With r²SCAN, we obtain for triclinic ordered Mg2In2.5Ga0.5 (P-1, No. 2) a bulk modulus of 48 GPa. With DD-RSH-CAM with spin-orbit coupling, we obtain for hexagonal AlYCO (P63mc, No. 186) a computed band gap of 2.45 eV. Calculations on rhombohedral manganese orthotellurate (R-3, No. 148) with r²SCAN+U yield a maximum on-site magnetic moment of 4.19 μB, a magnetization of 0.00 T and an energetic preference for ferromagnetism over the lowest-lying alternative ordering of -15 meV per magnetic atom. With r²SCAN, we obtain for tetragonal PdY2BaO5 (P4/mbm, No. 127) a BTE-calculated LTC along the a axis at 300 K using r2SCAN of 2.87 W m⁻¹ K⁻¹, a κph(300 K) parallel to b from the Peierls–Boltzmann equation at the r²SCAN level of 2.87 W m⁻¹ K⁻¹, a lattice thermal conductivity κL in the c direction at 300 K from the phonon BTE with the r2SCAN functional of 3.88 W m⁻¹ K⁻¹, a MFP below which phonons contribute 50% of κ_lat at 300 K (r²SCAN, BTE) of 9.2 nm, a Tr(κL)/3 of the isotopically pure material at 300 K (BTE, r2SCAN functional) of 3.23 W m⁻¹ K⁻¹ and a four-phonon scattering rate of heat-carrying phonons normalized to their total rate at 300 K (Boltzmann equation, r2SCAN functional) of 9.7 %. Calculations on monoclinic Ga2Ge2O7 (P21/c, No. 14) with an optimally tuned hybrid with spin-orbit coupling yield a computed band gap of 5.73 eV. With r²SCAN, we obtain for rhombohedral AlPtBa2 (R3m, No. 160) an absorption length at 30.4 nm (TDDFT) of 42.7 nm, an absorption length at 58.4 nm (TDDFT) of 9.7 nm, a reflectance at a wavelength of 30.4 nm from time-dependent density functional theory of 0.35 % and a reflectance at a wavelength of 58.4 nm from time-dependent density functional theory of 5.7 %. Calculations on orthorhombic Ta3BiO9 (Pnma, No. 62) with r²SCAN+rVV10 yield an E_form of -2.83 eV atom⁻¹. With r²SCAN, we obtain for MoPt2-type VPt2 (Immm) an RMS Fermi velocity vF,rms of 4.40 10⁵ m/s, a plasma frequency for light polarized along a of 5.49 eV, a ħω_p,b of 3.82 eV and a plasma frequency for light polarized along c of 3.11 eV. With r²SCAN, we obtain for monoclinic YSbSe3 (P21/m, No. 11) an E_form of -1.21 eV atom⁻¹. Calculations on tetragonal SnZnLi2Se4 (I-4, No. 82) with r²SCAN+rVV10 yield a bulk modulus of 38 GPa. With Meep, on r²SCAN+rVV10 with the gap of HSE06, we obtain for CrO(PO4) (Pnma) an extinction ratio of the wire grid at 365 nm of 0.5 dB and a TM transmittance of the wire-grid polarizer at 365 nm of 95 %. Calculations on orthorhombic SnTi2CaO6 (Pmc21, No. 26) with r²SCAN yield a net magnetization of 0.00 Bohr magnetons per atom. Calculations on Ce2Ni3ZnSi4 (P-4m2) with r²SCAN yield a computed band gap of 0.00 eV. With HSE, we obtain for trigonal Sn2MnLa6S14 (P3, No. 143) a computed band gap of 2.69 eV. With r²SCAN, we obtain for rhombohedral Na2PbB2O6 (R-3, No. 148) a V/N of 11.3 Å^3/atom. Calculations on tetragonal La4Sb2Te (I4/mmm, No. 139) with r²SCAN+rVV10 yield an E_form of -1.43 eV atom⁻¹. Calculations on a (20-21)-oriented surface of hexagonal Sn6Mn6Zr (P6/mmm, No. 191) with r²SCAN yield an E_surf of 1.01 J/m². With r²SCAN, we obtain for Mn3Si (I-4) a shear modulus G of 69 GPa and an elastic modulus (E) of 162 GPa. Calculations on CdZn2S3 (Cc) with Boltzmann equation in r²SCAN yield a highest-to-lowest directional ratio of lattice thermal conductivity κl at 300 K obtained by solving the BTE with r2SCAN force constants of 1.14, a smallest eigenvalue of the κL tensor at 300 K (r2SCAN-BTE) of 9.96 W m⁻¹ K⁻¹, a r2SCAN average phonon linewidth-to-frequency ratio at 300 K of 1.4 % and an average lattice thermal conductivity at 300 K from the Boltzmann transport equation with r2SCAN of 10.60 W m⁻¹ K⁻¹. Calculations on monoclinic CoSr2SbO6 (C2/m, No. 12) with r²SCAN+U+rVV10 yield a maximum on-site magnetic moment of 2.99 μB, a magnetization of 0.00 T and an energetic preference for ferromagnetism over the lowest-lying alternative ordering of -57 meV per magnetic atom. Calculations on alpha-Ta3P with r²SCAN yield a ratio of the two largest principal plasma energies (smaller/larger) of 0.92, a flat-surface absorptance averaged over the solar spectrum of 42 %, a visible light transmission (VLT) at 10 nm film thickness of 19 %, a Q_LSP (−ε′/ε″) at 633 nm of 0.00, a reflectivity R(λ = 633 nm) of 55 % and an absolute reflectance anisotropy between polarizations at 633 nm of 0 points. With GGA-PBEsol, we obtain for orthorhombic TiGeO4 (Cmmm, No. 65) (temperature: 300, grain: 20) a largest principal value of the PBEsol BTE lattice thermal conductivity tensor at 300 K of 24.63 W m⁻¹ K⁻¹, a PBEsol-BTE mean phonon thermal conductivity at 300 K neglecting phonon-isotope scattering of 16.89 W m⁻¹ K⁻¹, a relative contribution of four-phonon processes to the scattering of heat-carrying modes at 300 K, from the Boltzmann transport equation with the PBEsol functional of 7.7 %, a Λ50 (PBEsol phonon BTE, 300 K) of 20.6 nm, a κL along a at 300 K (PBEsol, phonon BTE) of 10.71 W m⁻¹ K⁻¹ and a BTE-calculated LTC parallel to the b axis at 300 K using the PBEsol functional of 14.58 W m⁻¹ K⁻¹. Calculations on a (01-11)-oriented surface of trigonal AuRh2 (P-3m1, No. 164) with r²SCAN yield a vacuum work function of 5.25 eV. Calculations on SnS2 (P42/mnm) with r²SCAN yield a computed band gap of 0.00 eV. When SnS2 (P-3m1) is measured, the band gap is 2.1 eV (n-type). With r²SCAN, averaged at 300 K, over all directions, we obtain for orthorhombic tin tungstate an average hole effective mass of 2.81 m0. With Ziman's formula (on r²SCAN's electron-phonon coupling, with PBEsol's spin-orbit correction), we obtain for rhombohedral Th5As4Te (R-3m, No. 166) (spin-orbit: if heavy) a phonon-limited TCR at 300 K (r2SCAN, including any SOC correction) of 0.346 % per K. With a fit to the RPA's screening (on r²SCAN's bands), we obtain for orthorhombic AlNaP2S6 (Fdd2, No. 43) a screening wavenumber of 1.21 Å⁻¹. With HSE, we obtain for orthorhombic CuDyEuS3 (Pnma, No. 62) (remark: 4f levels left out) a computed band gap of 1.43 eV. With r²SCAN, we obtain for a (010)-oriented surface of monoclinic Mg(IO3)2·H2O (P21/c, No. 14) an E_surf of 0.39 J/m². With r²SCAN, we obtain for cubic NdCaB12 (Fm-3m, No. 225) a density of 3.71 g/cc, an energy relative to competing phases of -4 meV/atom and an electronic density of states at the Fermi level N(EF) of 0.06 per eV per atom. Calculations on tetragonal Cu2YSi2 (I4/mmm, No. 139) (gap: HSE06, wavelength: 365, period: 100, width: 30, height: 150) with PBEsol, with independent particles yield a n (film, λ = 365 nm) of 2.58 and a 365 nm k value of the film of 2.53. With HSEsol, we obtain for monoclinic GaLiSi2Se6 (Cc, No. 9) a computed smallest direct gap of 3.07 eV, a computed band gap with SOC of 3.01 eV, a density of 4.02 g/cc and an energy relative to competing phases of 11 meV/atom.